Computed values

* δ-FeAl3Si2 (space group Pbcn, #60), Ge_{Si}, site fraction 1/8: optB86b-vdW density of states N(E) averaged over approximately EF ± 0.4 eV 0.260 states/eV per atom
* Ir4PbGe3 (space group Pm, #6): DFT-r2SCAN density of states N(E) averaged over approximately EF ± 0.4 eV 0.403 states/eV per atom
* YZn3, (001)-oriented slab, roughly 10 angstroms thick: optB88-vdW density of states N(E) averaged over approximately EF ± 0.2 eV 0.707 states/eV per atom
* PbAl2ZrO6 (space group P-3m1, #164): DFT-PBEsol CBM effective mass 1.41 m_e
* Sr6ZnBi2 (space group P-62m): MACE-MPA-0 (machine-learned potential) lowest zone-center optical phonon frequency (negative if imaginary) 37.47 cm^-1
* La3Sc2Ge3 (space group P63/mcm, #193), Hf_{Sc}, site fraction 1/8: DFT-PBEsol substitution energy E_sub 0.60 eV
* Pt5PdCu6 (001) (space group P2/m, #10), 13.0 Å thick film: r2SCAN+D3(BJ)-ATM work function Φ 5.28 eV
* BaIrRh2In4 (10-10) (space group R-3m, #166), 5.2 Å thick film: DFT-HSE06 calculated electronic band gap 0.00 eV
* LiSnS2 (space group R-3m, #166), V_{Li}[0], 28-atom cell, μi = μi(pure element): MS2 (remark: doubtful: it includes the strain energy of another functional's geometry) defect formation energy 1.81 eV
* K2PdH6 (space group Fm-3m, #225): LAK E_form -0.29 eV atom⁻¹
* HfTaN (space group P4/nmm): DFT-r2SCAN (remark: doubtful) c lattice constant 7.734 Å
* In3B2PAs4 (100) (space group Imm2, #44), 7.6 Å thick film: r2SCAN+SOC work function Φ 4.52 eV
* BaMgGa (space group P4/nmm, #129), Sn_{Ga}, site fraction 1/8: DFT-HSE06 density of states N(E) averaged over approximately EF ± 0.4 eV 0.528 states/eV per atom
* MnS2 (space group Pm, #6), H_{i}[0], Mn-rich limit, 24-atom supercell: rVV10 defect formation energy 0.23 eV
* ScCrO4 (space group Cmcm, #63), Mn_{Cr}, site fraction 1/6: DFT-r2SCAN density of states N(E) averaged over approximately EF ± 0.4 eV 0.276 states/eV per atom, near-EF spin polarization 99.91 %, net spin magnetisation per cell 7 Bohr magnetons, maximum spin magnetic moment on a single atom 1.506 Bohr magnetons
* Na5HCl4 (space group I4/mmm, #139): WC CBM effective mass 0.40 m_e
* ZrTeS4 (space group P2/m), sheet, 1 layer: HSE06+D3 ionization potential (IP) 6.34 eV
* Ca2Ru2O7 (space group Fd-3m, #227), Os_{Ru}, site fraction 1/8: DFT-r2SCAN (remark: doubtful: the cells may be in different spin or electronic states, so their differences needn't come from the stated change) cell parameter a 10.20 Å, average of the 6 shortest interatomic distances from the doping site 1.919 Å, ΔV/V (per-atom volumes) 1.175 %
* Mg2FeRh4Ge (space group P4/mmm), neutral Rh-on-Mg antisite (site 2 of 2), 32-atom cell: r2SCAN+rVV10 density of states N(E) averaged over approximately EF ± 0.4 eV 0.336 states/eV per atom, near-EF spin polarization -15.05 %, net spin magnetisation per cell 20.48 Bohr magnetons, maximum spin magnetic moment on a single atom 3.550 Bohr magnetons
* CaLaAgTe3 (010) (space group P21/m, #11), 10.8 Å thick film: DFT-HSE06 calculated electronic band gap 1.33 eV
* YAgS2 (11-20) (space group P3m1, #156), 4.0 Å thick film: r2SCAN+D3(BJ)-ATM surface energy γ 0.66 J/m²
* ordered LiBa0.5Ca0.5P (11-20) (space group P-3m1, #164), 8.8 Å thick film: r2SCAN+SOC electron affinity (EA) 1.83 eV
* Mg3Y3PtSi2 (10-10) (space group P-62m, #189), 18.6 Å thick film: DFT-HSE06 (remark: doubtful: it includes the strain energy of another functional's geometry) surface energy γ 1.36 J/m²
* HPN2 (space group P212121, #19), V_{N}[0] (2-fold site), 32-atom cell, μi = μi(pure element): mBEEF (remark: doubtful: it includes the strain energy of another functional's geometry) defect formation energy 3.53 eV